Computed values

When X2 phase Y₂SiO₅ is calculated with r2SCAN+rVV10, the magnetization M is 0.0 μ_B/atom.

We ran r2SCAN+U on Cr₂O₅P in C2/c, monoclinic and found that its magnetization M is 0.0 μ_B/atom.

We ran HSE on Mo₃As₂O₁₂ in P2₁/c, monoclinic and found that its magnetization M is 0.0 μ_B/atom.

When Mn₄Y₃LaSi₄ in P4mm, tetragonal is calculated with r2SCAN+rVV10, the magnetization M is 0.0 μ_B/atom.

We ran r²SCAN on Mo₂Ta₂C₃ in C2/m, monoclinic and found that its magnetization M is 0.0 μ_B/atom.

When TbCsTe₄ in P4/nbm, tetragonal is calculated with r²SCAN (remark: 4f moments left out), the magnetization M is 0.0 μ_B/atom.

When HgCd2Te3 in Cc is calculated with B3LYP, the magnetization M is 0.0 μ_B/atom.

We ran r2SCAN+U on CrTiSbO6 in P42nm and found that its magnetization M is 0.0 μ_B/atom.